Computed values

1. Pt2AuCu (P63/mmc, hexagonal): DFT-PBEsol single-crystal elastic constant C33 310.9 GPa, single-crystal elastic constant C44 36.51 GPa, ν_H 0.370, polycrystalline longitudinal elastic wave velocity v_l 4.126 km/s, polycrystalline shear wave velocity 1.876 km/s, Debye temperature Θ_D from the average sound velocity 256.9 K
2. TiNbAl (P63/mmc, hexagonal): MACE-MPA-0 (machine-learned potential) incompressibility 164 GPa